Calculated properties

Formula & Space group & System & Method & Remark & Substitutional energy [eV] \\
\hline
hexagonal ZrMoS4 & P-6m2 & Cl on the S site (next to 3 Zr), 1 out of 16 & PBE+D3(BJ) & - & -0.80 \\
rhombohedral Al7P2As5 & R3m & Sn on the Al site (site 1 of 7), 1 out of 21 & DFT-PBEsol & doubtful: it includes the strain energy of another functional's geometry & 1.69 \\
tetragonal PaIr3 & P4/mmm & Ru on the Ir site (site 2 of 2), +2.4% (001) epitaxial strain, dopant fraction 1/24 & DFT-PBEsol & - & 0.55 \\
trigonal In3GaTe2Se2 & P3m1 & Sb on the Te site (site 1 of 2), 1 out of 8 & DFT (LDA) & doubtful: it includes the strain energy of another functional's geometry & 1.20 \\